Simulation summary

At the HSE06-D3(BJ)//r2SCAN+rVV10 level, the reaction O-TaCl4* + GeH4 → O-TaHCl3* + GeH3Cl (ligand swap with a co-reactant; following O-H* + TaCl5 → O-TaCl4* + HCl; the grafted Ta is bonded to one O and one OH of the surface) on α-cristobalite SiO2(101) surface with a single-silanol density of 4.9 nm⁻² (1.63 nm² simulation cell) (remark: not checked against measurements) shows a reactant adsorption energy (negative if bound) of -0.37 eV, a reaction energy with both reactants and products at infinite separation of 0.75 eV, a ΔE_rxn from the separated reactants to the separated products, at the most favourable site found of 0.64 eV, a reaction energy ΔE, separated reactants → adsorbed products (before desorption) of 0.29 eV and an energy needed to release the adsorbed product into the gas phase of 0.46 eV.
At the HSE06-D3(BJ)//r2SCAN+rVV10 level, the etch step (*Si)GeCl3 + HCl(g) → *SiH + GeCl4(g) (HCl breaking the last Ge-Si back bond) on Si(111) surface with each topmost Si atom bonded to one H atom (lateral cell size: 1.15 nm²) (remark: not checked against measurements) shows an E_ads of the reactant (negative if bound) of -0.26 eV, an E_rxn (non-interacting products minus non-interacting reactants) of 0.46 eV, an energy of the adsorbed products relative to the separated reactants of 0.03 eV and an energy required to desorb the volatile reaction product of 0.42 eV.